Simulation summary

tetragonal BaNi6P2 [#123] by DFT (r2SCAN) -> magnetization 0.16 T, spin polarisation at the Fermi level -30 %
orthorhombic Sr4Sn3VO12 [#69] by r²SCAN+U -> magnetization 0.045 T
monoclinic iron platinum [#8] by DFT (r2SCAN) -> magnetization 1.46 T, spin polarisation at the Fermi level -55 %; vs experiment: FePt (L1_0, P4/mmm): saturation magnetisation 1.445 T (298 K)
tetragonal LaYBi [#139] by r²SCAN+rVV10 -> magnetization 0.069 T, spin polarisation at the Fermi level 1 %